{"compound": "tetragonal PbCaSe2", "space_group": "I4_1/amd", "method": "hybrid DFT (HSE06)", "assured n-type complexity factor calculated with the HSE06 hybrid functional": 12.0, "assured DOS mass m_d* for electrons from HSE06 [m_0]": 1.21, "minimum vertical separation between the two lowest conduction bands near the CBM (HSE06, up to 5 eV) [eV]": 0.00, "averaged effective mass of the heavier carrier type with the HSE06 hybrid functional [m_0]": 0.23}